Within r²SCAN+rVV10, the (100) surface plane of ordered BeSn0.5Si0.5P2 (space group I-4, no. 82) (d_slab = 7.8 Å) is found to have a surface energy γ of 1.41 J m⁻².
The (010) surface plane of Sc3Rh (space group Pnma, no. 62) (d_slab = 8.4 Å) was studied in HSE06 (remark: doubtful: it includes the strain energy of another functional's geometry), where its surface energy γ equals 1.37 J m⁻².
The (010) surface plane of MnB4 (manganese tetraboride) (space group Pnnm, no. 58) (d_slab = 8.0 Å) was studied in LDA (remark: doubtful: it includes the strain energy of another functional's geometry), where its surface energy γ equals 4.51 J m⁻².
The (110) surface plane of CaScHf2N4 (space group Imma, no. 74) (d_slab = 6.9 Å) was studied in GGA-PBEsol, where its surface energy γ equals 1.37 J m⁻².
Within r²SCAN, the (110) surface of Ta2W2VC5 (space group I4/mmm) (8.7 Å film) is found to have a surface energy γ of 1.36 J m⁻².
The (001) surface plane of VNiGe (space group Pnma, no. 62) (d_slab = 10.5 Å) was studied in GGA-PBEsol, where its surface energy γ equals 2.35 J m⁻².
Within PET-MAD-S 1.6 (machine-learned potential), the (100) surface plane of FrNaH2 (space group P4/nmm, no. 129) (d_slab = 9.0 Å) is found to have a surface energy γ of 0.17 J m⁻².
The (100) surface of BaIn2Te4 (space group I422) (12.7 Å film) was studied in PET-MAD-S 1.6 (machine-learned potential), where its surface energy γ equals 0.20 J m⁻².
The (001) surface of TbScGe (space group I4/mmm) (7.7 Å film) was studied in SevenNet-l3i5 (machine-learned potential), where its surface energy γ equals 0.52 J m⁻².
The (100) surface of Ti4N5 (space group I4/m) (6.6 Å film) was studied in PET-OMAD-S (machine-learned potential), where its surface energy γ equals 1.79 J m⁻².
The (100) surface of Co3Ag2Cu2 (space group I4mm) (4.0 Å film) was studied in HSE06 (remark: doubtful: it includes the strain energy of another functional's geometry), where its surface energy γ equals 1.28 J m⁻².
The (001) surface plane of LaAl3O6 (space group C2/c, no. 15) (d_slab = 10.9 Å) was studied in PBEsol+D3(BJ) (remark: doubtful: it includes the strain energy of another functional's geometry), where its surface energy γ equals 2.07 J m⁻².
The (010) surface plane of ordered Cd0.5Zn0.5O (space group Pna21, no. 33) (d_slab = 6.9 Å) was studied in HSEsol (remark: doubtful: it includes the strain energy of another functional's geometry), where its surface energy γ equals 0.97 J m⁻².
Within SevenNet-l3i5 (machine-learned potential), the (110) surface of CrCoB (space group Fmmm) (7.1 Å film) is found to have a surface energy γ of 3.00 J m⁻².
The (110) surface plane of MgAg8Sn2 (space group C2/m, no. 12) (d_slab = 11.8 Å) was studied in BEEF-vdW (remark: doubtful: it includes the strain energy of another functional's geometry), where its surface energy γ equals 0.78 J m⁻².
The (100) surface of CaRhGeSi2 (space group I4mm) (4.2 Å film) was studied in HSE06 (remark: doubtful: it includes the strain energy of another functional's geometry), where its surface energy γ equals 1.12 J m⁻².
Within PET-OMat-S (machine-learned potential), the (010) surface plane of ScSbTe3 (space group Pnma, no. 62) (d_slab = 4.2 Å) is found to have a surface energy γ of 0.23 J m⁻².
The (110) surface plane of Zr2Co3Si4 (space group Cmce, no. 64) (d_slab = 9.6 Å) was studied in GGA-PBEsol, where its surface energy γ equals 2.49 J m⁻².
Within optB88-vdW, the (001) surface plane of TaPd3 (space group Pmmn, no. 59) (d_slab = 9.7 Å) (remark: doubtful: it includes the strain energy of another functional's geometry) is found to have a surface energy γ of 1.91 J m⁻².
The (10-10) surface plane of Zr2Co3Al (space group P63/mmc, no. 194) (d_slab = 8.7 Å) was studied in EAM (force field), where its surface energy γ equals 2.16 J m⁻².
The (110) surface plane of Sn3Sb2As (space group I4/mmm, no. 139) (d_slab = 12.0 Å) was studied in PET-OMAD-S (machine-learned potential), where its surface energy γ equals 0.24 J m⁻².
The (010) surface plane of BaLa5Sb6 (space group C2/m, no. 12) (d_slab = 13.9 Å) was studied in MACE-MPA-0 (machine-learned potential), where its surface energy γ equals 0.89 J m⁻².
Within PET-OMat-S (machine-learned potential), the (010) surface plane of Ca2Cu2Si (space group C2/c, no. 15) (d_slab = 11.0 Å) is found to have a surface energy γ of 0.75 J m⁻².
Within PET-MAD-S 1.6 (machine-learned potential), the (100) surface plane of CsLi2Sb (space group Pmmn, no. 59) (d_slab = 4.8 Å) is found to have a surface energy γ of 0.39 J m⁻².
Within HSE06, the (001) surface plane of Hf2Mo2C3 (space group C2/m, no. 12) (d_slab = 10.4 Å) (remark: doubtful: it includes the strain energy of another functional's geometry) is found to have a surface energy γ of 2.46 J m⁻².
Experimentally, the (110) surface of InP (F-43m) has a surface energy of 0.86 J/m² (single crystal, (110) face, indentation bend fracture). The (110) surface plane of zinc-blende indium(III) phosphide (d_slab = 10.4 Å) was studied in HSE06, where its surface energy γ equals 0.69 J m⁻².
Within GGA-PBEsol, the (110) surface of NaCaP (space group F-43m) (14.2 Å film) is found to have a surface energy γ of 0.64 J m⁻².
The (100) surface plane of Fe2Ni (space group Pnma, no. 62) (d_slab = 10.0 Å) was studied in PET-OMat-S (machine-learned potential), where its surface energy γ equals 2.38 J m⁻².
Within GGA-PBEsol, the (101) surface plane of Ba3In2O4S2 (space group I4/mmm, no. 139) (d_slab = 12.7 Å) is found to have a surface energy γ of 0.73 J m⁻².
The (11-20) surface plane of CoPt3Ni3 (space group R3m, no. 160) (d_slab = 6.6 Å) was studied in PET-OMat-S (machine-learned potential), where its surface energy γ equals 2.30 J m⁻².
Within HSE06, the (110) surface plane of LaY4Au5 (space group P4/mmm, no. 123) (d_slab = 10.0 Å) (remark: doubtful: it includes the strain energy of another functional's geometry) is found to have a surface energy γ of 0.98 J m⁻².
The (100) surface plane of CaAu2Si2 (space group I4/mmm, no. 139) (d_slab = 6.5 Å) was studied in r²SCAN, where its surface energy γ equals 1.00 J m⁻².